Computed values

amorphous InGaZnO4 with a low mass density of 4.75 g cm⁻³, Ga atom (with a share of the trapped electrons; neighbours O at 1.84, 1.88 and 1.88 Å; nearest metal In at 2.64 Å; 4.38 Å from the defect) at an O vacancy holding one H (charge -1; as H on metal; the missing O was bonded to 1 In, 1 Ga and 2 Zn; nearest metals Zn at 1.7 Å, Ga at 2.0 Å, Zn at 2.3 Å, In at 2.5 Å and Zn at 3.2 Å) by r2SCAN (remark: such values missed their lab check; a learned potential made the glass; it may ionize in a larger cell; metals trap two of the electrons, and in HSE06 such forms are almost never as stable as charge +1) → quadrupole coupling C_Q of ⁷¹Ga 10.9 MHz, field-gradient asymmetry η 0.62